Computed values

At the scalar-relativistic CCSD(T) level, the isolated neutral N–Ru diatomic system (lowest electronic state found, head-on collision, by centre-of-mass energy) (remark: not checked against measurements) shows a r_min at 1000 eV of 0.4237 Å and a r_min at 3000 eV of 0.2755 Å.

According to scalar-relativistic LDA, an isolated pair of neutral W and Tl atoms (lowest electronic state found, head-on collision, by centre-of-mass energy) (remark: not checked against measurements) has a r_min at 300 eV of 1.023 Å, a r_min at 1000 eV of 0.781 Å and a r_min at 3000 eV of 0.590 Å.